First-principles data

[rSCAN] monoclinic ScBiRu2O6 (space group C2/m): average DOS within approximately ±0.2 eV of the Fermi level = 0.537 states/eV per atom
[WC] tetragonal Hf2CrZn (space group P4/mmm): average DOS within approximately ±0.2 eV of the Fermi level = 1.023 states/eV per atom, avg. Fermi velocity v_F = 2.956 10⁵ m/s
[GAM] rhombohedral PtB2SiO6 (space group R-3): average DOS within approximately ±0.2 eV of the Fermi level = 1.004 states/eV per atom
[AM05] orthorhombic Hf3ZrC3N (space group Amm2): average DOS within approximately ±0.2 eV of the Fermi level = 0.181 states/eV per atom
[TASK] tetragonal Co2PdSi2 (space group P4/mbm), +2.4% biaxial strain in the (100) plane, other dimensions held: average DOS within approximately ±0.2 eV of the Fermi level = 0.512 states/eV per atom
[OFR2] cubic HfRu3C (space group Pm-3m), -1.6% biaxial strain in the (110) plane: average DOS within approximately ±0.2 eV of the Fermi level = 0.278 states/eV per atom, strain energy = 12.64 meV per atom, mean in-plane stress (negative in compression) = -9.512 GPa
[r²SCAN] rhombohedral Co4Ag3 (space group R-3m), -1.5% uniaxial strain along [11-20]: average DOS within approximately ±0.2 eV of the Fermi level = 0.577 states/eV per atom, spin polarisation of the electronic states near the Fermi level = -55.28 %, highest spin magnetic moment among all atomic sites = 1.990 μ_B, strain energy = 1.662 meV per atom, uniaxial tensile stress (negative in compression) = -2.861 GPa
[HISS] Sc3Rh2Pt (space group P4/mmm), -3% biaxial strain in the (001) plane, other dimensions held (remark: doubtful: the k-mesh, or the interpolation on it, may be too coarse): average DOS within approximately ±0.2 eV of the Fermi level = 0.303 states/eV per atom, strain energy = 39.15 meV per atom, mean in-plane stress (negative in compression) = -13.21 GPa
[MN15-L] tetragonal VCr7 (space group I4/mmm), at 4 GPa: average DOS within approximately ±0.2 eV of the Fermi level = 0.531 states/eV per atom
[WC] trigonal Zr2CuAsP (space group P3m1), at 10 GPa: average DOS within approximately ±0.2 eV of the Fermi level = 0.504 states/eV per atom
[vdW-DF-C09] Sc5Rh4Cu (space group P4/mmm), +1.5% shear strain between [100] and [001]: average DOS within approximately ±0.2 eV of the Fermi level = 0.440 states/eV per atom
[r2SCAN-L] orthorhombic TaPt2Ni (space group Pmmn): average DOS within approximately ±0.2 eV of the Fermi level = 0.532 states/eV per atom